First-principles data

Q: What does SevenNet-0 (machine-learned potential) give for HfZr2TiO8 (space group Pmm2)?
A: The mean atomic volume is 11.2 Å^3/atom.

Task: estimate the EAM (force field) result for hexagonal Zr5CuPb3 (space group P63/mcm) (+1% isotropic strain within the (0001) plane) (remark: doubtful: it relaxed to a cell whose proportions differ from the given one's by over 8%).
Answer: mean atomic volume 26.5 Å^3/atom

Task: estimate the DFT (LDA) result for orthorhombic WVC2 (space group Pmm2).
Answer: mean atomic volume 9.6 Å^3/atom

Q: What does DFT (r2SCAN) give for Ga2AlAs2Sb (space group Imm2) (+2.25% uniaxial strain along [100])?
A: The mean atomic volume is 25.1 Å^3/atom.

Q: What does WC give for orthorhombic ordered Ge0.25Si0.75O2 (space group Immm)?
A: The mean atomic volume is 8.3 Å^3/atom.

Q: What does PET-MAD-S 1.6 (machine-learned potential) give for orthorhombic ordered Sn0.125Si0.375Ge0.5 (space group I212121)?
A: The mean atomic volume is 23.0 Å^3/atom.

Q: What does MACE-MPA-0 (machine-learned potential) give for InScO3 (space group P63/mmc)?
A: The mean atomic volume is 13.2 Å^3/atom.

Q: What does DFT-PBEsol give for MgCo3O4 (space group Amm2) (remark: not the ground state)?
A: The mean atomic volume is 11.8 Å^3/atom.